Task: estimate the PBEsol result for InTlCo3O8 in Cm.
Answer: heat of formation -1.13 eV per atom

Q: What does PBEsol give for Zn5MgSTe5 in Pm?
A: The heat of formation is -0.52 eV per atom.

Task: estimate the TPSS result for Sb2STe2 in P2/m (remark: doubtful: it includes the strain energy of another functional's geometry).
Answer: heat of formation -0.12 eV per atom

Q: What does PET-OMAD-S (machine-learned potential) give for BiAgCs2Cl6 in I4/m?
A: The heat of formation is -1.39 eV per atom.

Task: estimate the rSCAN result for CuSbSF2 in Cmcm (remark: doubtful: it includes the strain energy of another functional's geometry).
Answer: heat of formation -1.34 eV per atom

Q: What does r2SCAN give for In5La3 in Cmcm?
A: The heat of formation is -0.69 eV per atom.

Task: estimate the rev-vdW-DF2 result for V3WSe8 in Cm.
Answer: heat of formation -0.67 eV per atom

Task: estimate the r2SCAN result for Ag4K4Rb4AsP3 in Cm.
Answer: heat of formation -0.44 eV per atom

Task: estimate the PBEsol result for Nb5TaSe24I2 in Cccm.
Answer: heat of formation -0.60 eV per atom

Q: What does rev-vdW-DF2 give for Y3PSe2 in P-3m1 (remark: doubtful: it includes the strain energy of another functional's geometry)?
A: The heat of formation is -1.87 eV per atom.

Task: estimate the optB88-vdW result for InAu3 in Pmmn (remark: doubtful: it includes the strain energy of another functional's geometry).
Answer: heat of formation -0.10 eV per atom

Task: estimate the rVV10 result for TaBSe in R-3m.
Answer: heat of formation -0.71 eV per atom